We ran DFT (PBE) on chalcopyrite AlCuS<sub>2</sub> (110) in I-42d (d<sub>slab</sub> = 3.8 Å) and found that its mean distance to the nearest neighbour is 2.226 Å, its distance between the film's outermost nuclei is 2.703 Å and its shortest distance between two atoms is 2.220 Å.
When α-SrSi<sub>2</sub> (001) (d<sub>slab</sub> = 4.9 Å) is calculated with revPBE (remark: doubtful: it includes the strain energy of another functional's geometry), the surface energy is 0.71 J/m².